Simulation summary

- In3Ga2P3As2 (Cm, No. 8): PBEsol hole mass (harmonic mean over directions) 0.078 m_e
- gold yttrium sulfide (AuYS2) (P3m1, No. 156), (11-20)-oriented surface, film 4.4 angstroms in thickness: PBE (remark: doubtful: the cells may differ in a second way, such as a distortion that only some of them made, so their differences needn't come from the stated change) mean distance to the nearest neighbour 2.455 Å, shortest distance between two atoms 2.374 Å
- rock-salt HfC (Fm-3m): PBE Poisson's ratio (Hill average) 0.193, longitudinal speed of sound in a polycrystal 6.223 km/s, transverse speed of sound in a polycrystal 3.837 km/s, elastic Debye temperature 541.8 K [experiment: Poisson's ratio = 0.18 (cubic), Debye temperature = 461 K (NaCl type, 298 K, diffraction, X-ray Debye-Waller factors)]
- niobium disulphide (NbS2) (P-3m1, No. 164), two-dimensional crystal, 3 layers thick: vdW-DF work function 5.4 eV
- germanium diselenide (GeSe2) (Fdd2, No. 43), (010)-oriented surface, film 9.7 angstroms in thickness: PBE+D3 electron affinity 4.4 eV
- Ru3Rh intermetallic (P-6m2, No. 187), neutral Ru-on-Rh antisite, Ru-rich case, periodic cell with 36 atoms: LDA (remark: doubtful: it includes the strain energy of another functional's geometry) formation energy 0.0 eV
- ordered Sn0.125Si0.875 (P-4m2, No. 115): r2SCAN calculated widest gap near the Fermi level 0.464 eV, calculated gap between filled and empty levels 0.464 eV
- β-yttrium pyrosilicate (C2/m, No. 12): HSE06@PBE calculated smallest direct gap 6.583 eV
- 2H-indium(III) arsenide (10-10), film 15.1 angstroms in thickness: LDA ionization potential 5.1 eV [experiment: InAs (F-43m): ionisation energy = 5.31 eV (photothreshold)]
- ordered InAs0.5Sb0.5 (11-20) (P3m1, No. 156), film 4.4 angstroms in thickness: PET-OMAD-S (machine-learned potential) surface energy 0.4 J/m²
- cadmium metastannate (CdSnO3) (C2/m, No. 12): PBE (remark: doubtful) mean electronic relative permittivity 5.123, long-wavelength refractive index (mean over directions) 2.263
- lanthanum scandium oxide (La3ScO6) (R3, No. 146): PBE (remark: doubtful) hole mass (harmonic mean over directions) 2.338 m_e